First-principles data

Compound & Space group & Case & Functional & Result \\
\hline
CdBiSbTe4 & - & free-standing 2D crystal, lattice fixed to that of MnBiSbTe4 & GGA-PBEsol & average distance from each atom to its closest neighbor 2.974 Å; thickness between the outermost atoms 10.94 Å; average distance from the Cd site to its 6 nearest neighbors 2.963 Å \\
Sn3PtS8 (tin platinum sulfide) & - & free-standing 2D crystal & GGA-PBE & average distance from each atom to its closest neighbor 2.487 Å; thickness between the outermost atoms 2.997 Å; lattice parameter a 7.333 Å; average distance from the Pt site to its 6 nearest neighbors 2.411 Å \\
ZrPtS4 (zirconium platinum sulfide) & - & free-standing 2D crystal & GGA-PBEsol & average distance from each atom to its closest neighbor 2.436 Å; thickness between the outermost atoms 3.001 Å; lattice parameter a 3.584 Å; lattice constant b 5.819 Å; average distance from the Zr site to its 6 nearest neighbors 2.547 Å \\
cubic Ga3YN4 (gallium yttrium nitride) & P-43m, no. 215 & lattice fixed to that of Ga3InN4 & GGA-PBEsol & average distance from each atom to its closest neighbor 1.979 Å; average distance from the Y site to its 4 nearest neighbors 2.154 Å \\